Calculated properties

| compound | space group | method | formation energy [eV per atom] |
|---|---|---|---|
| Sc4SbTeSe2 | P2/m, no. 10 | LDA | -1.48 |